Simulation summary

BaAg2SnS4 (I222); r²SCAN; high-frequency dielectric constant ε∞ (r2SCAN) 6.14
Sb2AsS2 (C2/m, monoclinic); r²SCAN; high-frequency dielectric constant ε∞ (r2SCAN) 14.55
CdRh2O4 (Fd-3m, cubic); r²SCAN; high-frequency dielectric constant ε∞ (r2SCAN) 7.50
RuTe2 (ruthenium ditelluride) (Pa-3, cubic); r²SCAN; high-frequency dielectric constant ε∞ (r2SCAN) 17.77